{"formula": "monoclinic Cs2IrTe3O12", "sg": "C2/m", "xc": "r²SCAN shifted to the HSE06 gap", "refractive index extrapolated to infinite wavelength": 2.18, "electronic part of the relative permittivity (εel)": 4.75, "refractive index n (λ = 589 nm)": 2.09, "birefringence in the long-wavelength limit": 0.235, "optical anisotropy Δn (589 nm)": 0.276, "absorption threshold for vertical transitions at α = 1 μm⁻¹ [eV]": 1.55}
{"formula": "Zn2Cr3O8", "sg": "P-1", "xc": "r²SCAN+U shifted to the HSE06 gap", "refractive index extrapolated to infinite wavelength": 2.53, "electronic part of the relative permittivity (εel)": 6.38, "refractive index n (λ = 589 nm)": 3.39, "birefringence in the long-wavelength limit": 0.533, "optical anisotropy Δn (589 nm)": 1.409, "absorption threshold for vertical transitions at α = 1 μm⁻¹ [eV]": 2.06}
{"formula": "cubic K3Sb", "xc": "r²SCAN+rVV10 shifted to the HSE06 gap", "refractive index extrapolated to infinite wavelength": 2.53, "electronic part of the relative permittivity (εel)": 6.38, "refractive index n (λ = 589 nm)": 3.25, "absorption threshold for vertical transitions at α = 1 μm⁻¹ [eV]": 1.50, "theoretical excess of the optical onset over the energy gap [eV]": 0.03, "absorption threshold for vertical transitions at α = 10 μm⁻¹ [eV]": 2.18}
{"formula": "triclinic C10H8Cl2N2OSV", "sg": "P-1", "xc": "r²SCAN+rVV10 shifted to the HSE06 gap", "refractive index extrapolated to infinite wavelength": 1.81, "electronic part of the relative permittivity (εel)": 3.28, "refractive index n (λ = 589 nm)": 1.86, "birefringence in the long-wavelength limit": 0.157, "optical anisotropy Δn (589 nm)": 0.164, "Vd": 25}
{"formula": "orthorhombic KYTiO4", "sg": "Pbcm", "xc": "r²SCAN shifted to the HSE06 gap", "refractive index extrapolated to infinite wavelength": 1.96, "electronic part of the relative permittivity (εel)": 3.86, "refractive index n (λ = 589 nm)": 2.01, "birefringence in the long-wavelength limit": 0.081, "optical anisotropy Δn (589 nm)": 0.080, "Vd": 32}
{"formula": "monoclinic NaMnVSe3", "sg": "P2_1/m", "xc": "r²SCAN shifted to the HSE06 gap", "refractive index extrapolated to infinite wavelength": 3.13, "electronic part of the relative permittivity (εel)": 9.81, "refractive index n (λ = 589 nm)": 2.92, "birefringence in the long-wavelength limit": 0.703, "optical anisotropy Δn (589 nm)": 0.384, "absorption threshold for vertical transitions at α = 1 μm⁻¹ [eV]": 0.72}
{"formula": "monoclinic CsRb(ClO3)2", "sg": "C2/c", "xc": "r²SCAN shifted to the HSE06 gap", "refractive index extrapolated to infinite wavelength": 1.55, "electronic part of the relative permittivity (εel)": 2.40, "refractive index n (λ = 589 nm)": 1.56, "birefringence in the long-wavelength limit": 0.142, "optical anisotropy Δn (589 nm)": 0.149, "Vd": 58}
{"formula": "monoclinic MgCrF5", "sg": "C2/c", "xc": "r²SCAN+U shifted to the HSE06 gap", "refractive index extrapolated to infinite wavelength": 1.48, "electronic part of the relative permittivity (εel)": 2.18, "refractive index n (λ = 589 nm)": 1.49, "birefringence in the long-wavelength limit": 0.031, "optical anisotropy Δn (589 nm)": 0.032, "Vd": 69}
{"formula": "stibiocolumbite (NbSbO4)", "xc": "r²SCAN shifted to the HSE06 gap", "refractive index extrapolated to infinite wavelength": 2.31, "electronic part of the relative permittivity (εel)": 5.33, "refractive index n (λ = 589 nm)": 2.41, "birefringence in the long-wavelength limit": 0.039, "optical anisotropy Δn (589 nm)": 0.045, "Vd": 17, "experiment": "refractive index 2.44 (stibiocolumbite, at 589 nm, middle principal value)"}
{"formula": "orthorhombic MgHgSe2", "sg": "Pna2_1", "xc": "r²SCAN+rVV10 shifted to the HSE06 gap", "refractive index extrapolated to infinite wavelength": 2.49, "electronic part of the relative permittivity (εel)": 6.22, "refractive index n (λ = 589 nm)": 2.80, "birefringence in the long-wavelength limit": 0.024, "optical anisotropy Δn (589 nm)": 0.049, "absorption threshold for vertical transitions at α = 1 μm⁻¹ [eV]": 1.80}
{"formula": "monoclinic RuP4", "xc": "r²SCAN shifted to the HSE06 gap", "refractive index extrapolated to infinite wavelength": 3.75, "electronic part of the relative permittivity (εel)": 14.0, "refractive index n (λ = 589 nm)": 4.30, "birefringence in the long-wavelength limit": 0.093, "optical anisotropy Δn (589 nm)": 0.388, "absorption threshold for vertical transitions at α = 1 μm⁻¹ [eV]": 1.64}
{"formula": "monoclinic C8H10Ag2N6O4S", "sg": "C2/c", "xc": "r²SCAN+rVV10 shifted to the HSE06 gap", "refractive index extrapolated to infinite wavelength": 1.83, "electronic part of the relative permittivity (εel)": 3.35, "refractive index n (λ = 589 nm)": 1.88, "birefringence in the long-wavelength limit": 0.188, "optical anisotropy Δn (589 nm)": 0.213, "Vd": 23}
{"formula": "cubic K4AcNp3O12", "sg": "Im-3m", "xc": "r²SCAN shifted to the HSE06 gap", "refractive index extrapolated to infinite wavelength": 1.99, "electronic part of the relative permittivity (εel)": 3.96, "refractive index n (λ = 589 nm)": 2.07, "Vd": 13, "absorption threshold for vertical transitions at α = 1 μm⁻¹ [eV]": 2.93, "theoretical excess of the optical onset over the energy gap [eV]": 0.16}
{"formula": "CsPu(AsO4)2", "sg": "P-3", "xc": "r²SCAN shifted to the HSE06 gap", "refractive index extrapolated to infinite wavelength": 1.82, "electronic part of the relative permittivity (εel)": 3.31, "refractive index n (λ = 589 nm)": 1.89, "birefringence in the long-wavelength limit": 0.075, "optical anisotropy Δn (589 nm)": 0.089, "absorption threshold for vertical transitions at α = 1 μm⁻¹ [eV]": 2.66}
{"formula": "orthorhombic Sr5Sn2P6", "sg": "Pbam", "xc": "r²SCAN+rVV10 shifted to the HSE06 gap", "refractive index extrapolated to infinite wavelength": 3.02, "electronic part of the relative permittivity (εel)": 9.15, "refractive index n (λ = 589 nm)": 3.39, "birefringence in the long-wavelength limit": 0.300, "optical anisotropy Δn (589 nm)": 0.104, "absorption threshold for vertical transitions at α = 1 μm⁻¹ [eV]": 0.97}
{"formula": "trigonal BaPtNpO6", "sg": "P312", "xc": "r²SCAN shifted to the HSE06 gap", "refractive index extrapolated to infinite wavelength": 2.18, "electronic part of the relative permittivity (εel)": 4.74, "refractive index n (λ = 589 nm)": 2.28, "birefringence in the long-wavelength limit": 0.209, "optical anisotropy Δn (589 nm)": 0.260, "Vd": 14}
{"formula": "cubic GaAl3Sb4", "sg": "P-43m", "xc": "r²SCAN+rVV10 shifted to the HSE06 gap", "refractive index extrapolated to infinite wavelength": 3.25, "electronic part of the relative permittivity (εel)": 10.6, "refractive index n (λ = 589 nm)": 3.89, "absorption threshold for vertical transitions at α = 1 μm⁻¹ [eV]": 1.46, "theoretical excess of the optical onset over the energy gap [eV]": 0.33, "absorption threshold for vertical transitions at α = 10 μm⁻¹ [eV]": 2.52}
{"formula": "Rb4CdCl6", "sg": "R-3c", "xc": "r²SCAN+rVV10 shifted to the HSE06 gap", "refractive index extrapolated to infinite wavelength": 1.64, "electronic part of the relative permittivity (εel)": 2.67, "refractive index n (λ = 589 nm)": 1.66, "birefringence in the long-wavelength limit": 0.006, "optical anisotropy Δn (589 nm)": 0.006, "Vd": 45, "experiment": "refractive index 1.58 (at 589 nm)"}
{"formula": "RbAgHfSeS2", "sg": "P21/m", "xc": "r²SCAN+rVV10 shifted to the HSE06 gap", "refractive index extrapolated to infinite wavelength": 2.50, "electronic part of the relative permittivity (εel)": 6.25, "refractive index n (λ = 589 nm)": 2.74, "birefringence in the long-wavelength limit": 0.213, "optical anisotropy Δn (589 nm)": 0.376, "absorption threshold for vertical transitions at α = 1 μm⁻¹ [eV]": 2.32}
{"formula": "Cs3MnO3", "sg": "P-1", "xc": "r²SCAN shifted to the HSE06 gap", "refractive index extrapolated to infinite wavelength": 1.86, "electronic part of the relative permittivity (εel)": 3.47, "refractive index n (λ = 589 nm)": 1.92, "birefringence in the long-wavelength limit": 0.115, "optical anisotropy Δn (589 nm)": 0.137, "Vd": 21}
{"formula": "Li2PdF4", "sg": "P21/c", "xc": "r²SCAN shifted to the HSE06 gap", "refractive index extrapolated to infinite wavelength": 1.63, "electronic part of the relative permittivity (εel)": 2.65, "refractive index n (λ = 589 nm)": 1.65, "birefringence in the long-wavelength limit": 0.108, "optical anisotropy Δn (589 nm)": 0.120, "Vd": 35}
{"formula": "orthorhombic Cs2CuBr4", "sg": "Pnma", "xc": "r²SCAN+rVV10 shifted to the HSE06 gap", "refractive index extrapolated to infinite wavelength": 1.82, "electronic part of the relative permittivity (εel)": 3.32, "refractive index n (λ = 589 nm)": 1.82, "birefringence in the long-wavelength limit": 0.098, "optical anisotropy Δn (589 nm)": 0.227, "absorption threshold for vertical transitions at α = 1 μm⁻¹ [eV]": 1.97}
{"formula": "cubic NaLi2Bi", "sg": "Fm-3m", "xc": "r²SCAN shifted to the HSE06 gap", "refractive index extrapolated to infinite wavelength": 3.18, "electronic part of the relative permittivity (εel)": 10.1, "refractive index n (λ = 589 nm)": 3.84, "absorption threshold for vertical transitions at α = 1 μm⁻¹ [eV]": 1.13, "theoretical excess of the optical onset over the energy gap [eV]": 0.30, "absorption threshold for vertical transitions at α = 10 μm⁻¹ [eV]": 2.14}
{"formula": "Li3FeV(P2O7)2", "sg": "P1", "xc": "r²SCAN+U shifted to the HSE06 gap", "refractive index extrapolated to infinite wavelength": 1.62, "electronic part of the relative permittivity (εel)": 2.63, "refractive index n (λ = 589 nm)": 1.64, "birefringence in the long-wavelength limit": 0.038, "optical anisotropy Δn (589 nm)": 0.044, "absorption threshold for vertical transitions at α = 1 μm⁻¹ [eV]": 4.25}